Ba$_{2}$InO$_{3}$Br (P4/nmm, no. 129), under biaxial strain of +2% in the (001) plane, other dimensions fixed by GGA-PBEsol => ΔE vs. the undeformed cell 8.403 meV per atom, average in-plane normal stress (+ tensile, − compressive) 3.232 GPa